First-principles data

[DFT (r2SCAN)] cubic Co7Ni (Fm-3m, cubic): net magnetic moment = 1.7 μB/atom
[DFT (PBEsol)] tetragonal MnCoP (P4/nmm, tetragonal): net magnetic moment = 0.9 μB/atom; vs experimental value: MnCoP (Pnma): saturation moment per atom 1 μB (approximate)
[r2SCAN+rVV10] Co3Ir2Si5 (P4/mmm): net magnetic moment = 0.2 μB/atom
[WC] monoclinic Ni2Fe2Co2Pd (Cm, monoclinic), R3m configuration, 0% heteroatomic pairs: net magnetic moment = 1.5 μB/atom
[DFT (LDA)] orthorhombic Fe4PtPdNi2 (Cmmm, orthorhombic), P = 2.5 GPa: net magnetic moment = 1.5 μB/atom
[MGGAC] Heusler Co2MnGa (Fm-3m), -0.8% uniaxial strain along [110]: net magnetic moment = 1.1 μB/atom; vs experimental value: unstrained Co2MnGa (cubic Heusler, Fm-3m): saturation moment per atom 1.01 μB
[DFT (PBEsol)] orthorhombic Fe3Pd3Ni2 (Pmmm, orthorhombic): net magnetic moment = 1.4 μB/atom
[WC] rhombohedral Ti3MnS6 (R-3, rhombohedral): net magnetic moment = 0.3 μB/atom
[optB86b-vdW+U+SOC] PbFCl-type gadolinium oxide chloride, uniaxial strain ε = +1.5% along [001]: net magnetic moment = 2.3 μB/atom
[DFT (LDA)] triclinic C4H10Br2CuN10 (P-1, triclinic), P = 2 GPa: net magnetic moment = 0.0 μB/atom
[DFT (PBEsol)] VFeGaC (P-3m1): net magnetic moment = 0.3 μB/atom
[DFT (r2SCAN)] hexagonal MnCo7 (P-6m2, hexagonal): net magnetic moment = 2.0 μB/atom